First-principles data

Ag2H2F5 [Immm], (100) facet, 5.3 Å film / DFT (PBEsol) / DOS near EF (about ±0.2 eV) 0.573 states/eV per atom
CrW3V4 [P4/mmm], (110) facet, 6.4 Å film / WC / DOS near EF (about ±0.2 eV) 1.143 states/eV per atom
NbTaTi2C3 [R3m], (11-20) facet, 7.7 Å film / HSE06 hybrid DFT / DOS near EF (about ±0.2 eV) 0.317 states/eV per atom
Sn2TaSSe5 [Cm], isolated sheet, 1 layer / r2SCAN+D3(BJ)-ATM / DOS near EF (about ±0.2 eV) 0.176 states/eV per atom
AlPt2Ba2 [R-3m], (10-10) facet, 3.8 Å film / r2SCAN meta-GGA (remark: doubtful: the cells may differ in a second way, such as a distortion that only some of them made, so their differences needn't come from the stated change) / DOS near EF (about ±0.2 eV) 0.524 states/eV per atom
MnFe2Ni3 [C2/m], (100) surface, 7.4 Å film / DFT-LDA / DOS near EF (about ±0.2 eV) 1.233 states/eV per atom / spin polarisation of the electronic states near the Fermi level -60.72 % / largest on-site spin moment 3.150 Bohr magnetons
CaPt2 [P63/mmc], (10-10) surface, 4.6 Å film / r2SCAN meta-GGA / DOS near EF (about ±0.2 eV) 0.839 states/eV per atom
InCoSc2 [P4/mmm] / DFT-LDA / DOS near EF (about ±0.2 eV) 0.697 states/eV per atom / mean Fermi velocity ⟨vF⟩ 3.212 10⁵ m/s / spin polarisation of the electronic states near the Fermi level -14.90 % / largest on-site spin moment 0.438 Bohr magnetons